DFT results

[CHGNet 0.3.0+D3(BJ) (machine-learned potential)] TiPtSi (Pnma), (010) surface, 7.6 Å film: surface energy = 1.63 J m-2
[PBE+D3(BJ)] monoclinic Ta₂PdS₂Se₄ (Cm), free-standing 2D crystal, 2 layers (remark: doubtful): E_vac − E_F = 5.34 eV
[r2SCAN] orthorhombic Ni₂Co₃Y (Cmmm) (remark: doubtful: it includes the strain energy of another functional's geometry): enthalpy of formation = -0.15 eV/atom
[PBEsol] RuCo3Si4 (R3), Al substituting for Si (next to 6 Co, 1 Ru and 6 Si), 12.5% Al: density of states N(E) averaged over approximately E_F ± 0.4 eV = 0.591 states/eV per atom, spin polarisation near the Fermi level = -20.66 %, total spin magnetic moment of the cell = 2.122 μB, largest atomic spin magnetic moment = 0.336 μB